DFT results

La2Pd4BiSb3 (P-4m2) | HSE06 | theoretical SOC-corrected band gap: 0.00 eV
NiCu3 (Fm-3m) | r2SCAN | plasma frequency ω_p: 6.21 eV | root-mean-square Fermi velocity: 6.21 ×10⁵ m/s | ρλ: 8.31 ×10⁻¹⁶ Ω m²
Ba2InSbO6 (Fm-3m) | r2SCAN | theoretical min. direct gap (incl. SOC): 1.66 eV
C18H18N2O (P2_1) | r2SCAN+rVV10 | principal EFG component V_zz at the O site: -17.3 ×10²¹ V/m² | EFG asymmetry parameter η at the O site: 0.32 | O quadrupolar coupling constant C_Q (absolute value): 10.7 MHz | highest pure quadrupole resonance frequency of oxygen: 3.15 MHz
VFe8 (I4/mmm) | r2SCAN | principal EFG component V_zz at the V site: 0.57 ×10²¹ V/m² | EFG asymmetry parameter η at the V site: 0.00 | V quadrupolar coupling constant C_Q (absolute value): 0.711 MHz | highest pure quadrupole resonance frequency of vanadium: 0.152 MHz
K2Be2F7 (C2/m) | r2SCAN | net magnetization: 0.09 μB per atom
RuPd12Pt3 (P4/mmm) | r2SCAN | average volume per atom: 15.0 Å3/atom
Hf2FeIr (P4/mmm) | r2SCAN | nearest-neighbour Hf–Fe distance: 2.74 angstrom | nearest-neighbour Hf–Ir distance: 2.82 angstrom
AgAuSe (Cc) | r2SCAN+rVV10 | per-atom electron population of the occupied Ag(4d) states: 9.9 | occupied Ag 4d band centre relative to the VBM: -3.44 eV | per-atom electron population of the occupied Au(5d) states: 9.6 | occupied Au 5d band centre relative to the VBM: -3.45 eV | per-atom electron population of the occupied Se(4p) states: 4.7 | occupied Se 4p band centre relative to the VBM: -3.07 eV
Sc3Rh2Al9 (Immm) | r2SCAN | ΔH_f: -0.67 eV atom⁻¹
KCdAu3(CN)6 (P312) | r2SCAN | stiffness matrix element C11: 25.0 GPa | stiffness matrix element C12: 16.0 GPa | stiffness matrix element C13: 40.8 GPa | stiffness matrix element C33: 132 GPa | stiffness matrix element C44: 15.3 GPa | stiffness matrix element C15: 5.4 GPa
RbCa2Nb3O10 (P4/mmm) | r2SCAN | linear pressure coefficient of E_g: 5.4 meV/GPa | theoretical slope of E_g versus the natural logarithm of volume: -0.50 eV | modulus of hydrostatic compression: 92.7 GPa
KGePo3 (P-1) | r2SCAN+rVV10 | per-atom electron population of the occupied Po(6p) states: 4.3 | occupied Po 6p band centre relative to the VBM: -2.22 eV
La6ZnSe5 (C2/m) | r2SCAN+rVV10 | width of the energy range where the principal components of Re ε differ in sign: 0.00 eV | mean interband ε″ (800–2500 nm): 26
Ti2SnTaO8 (Cmmm) | r2SCAN+U | principal EFG component V_zz at the Ti site: 3.93 ×10²¹ V/m² | EFG asymmetry parameter η at the Ti site: 0.27 | Ti quadrupolar coupling constant C_Q (absolute value): 23.5 MHz | highest pure quadrupole resonance frequency of titanium: 5.00 MHz | principal EFG component V_zz at the Sn site: -9.01 ×10²¹ V/m² | EFG asymmetry parameter η at the Sn site: 0.70
Mg12Ga6Sn (R-3) | r2SCAN | plasma frequency ω_p: 5.00 eV | root-mean-square Fermi velocity: 7.31 ×10⁵ m/s | ρλ: 15.4 ×10⁻¹⁶ Ω m² | smallest principal plasma frequency: 4.99 eV | largest principal plasma frequency: 5.01 eV | electrical resistivity times electron mean free path (ρ·λ) for transport along the best axis: 15.1 ×10⁻¹⁶ Ω m²
LiPb2IO6 (C2/m) | r2SCAN shifted to the HSE06 gap + spin-orbit coupling | threshold energy for direct absorption of 1 per micrometer: 3.98 eV | theoretical absorption onset energy minus bandgap: 0.03 eV | threshold energy for direct absorption of 10 per micrometer: 4.44 eV | α at 589 nm (direct transitions only): 0.00 per μm | η_max of an ideal 0.5 μm thick solar cell (direct transitions only): 0.0 %
Ba2Ag3Zn4In (P-4m2) | r2SCAN | average Bader charge of Ba: 1.26 e | average Bader charge of Ag: -0.62 e | average Bader charge of Zn: -0.11 e | average Bader charge of In: -0.23 e
Ba2Sc2O5 (Pbam) | r2SCAN | average volume per atom: 15.6 Å3/atom
MgBe2F6 (C2/c) | r2SCAN | nearest-neighbour Be–F distance: 1.52 angstrom | nearest-neighbour Mg–F distance: 1.92 angstrom
CeNiC2 (Amm2) | r2SCAN | mean Ce Bader volume: 18.6 Å^3 | mean Ni Bader volume: 12.6 Å^3 | mean C Bader volume: 10.7 Å^3
AgInSbSe4 (Imma) | r2SCAN+rVV10 | Re(ε) at 633 nm: 12 | imaginary permittivity ε″ at 633 nm: 3.4
Ca2Rh4PdAs3 (P-4m2) | r2SCAN | per-atom electron population of the occupied As(4p) states: 3.7 | occupied As 4p band centre relative to E_F: -4.51 eV
MgIn5 (C2/m) | r2SCAN | ε″ (interband, 0.5 eV): 209 | ε″ (interband, 0.75 eV): 108 | ε″ (interband, 1 eV): 72 | ε″ (interband, 1.25 eV): 54 | ε″ (interband, 1.5 eV): 33 | ε″ (interband, 2 eV): 13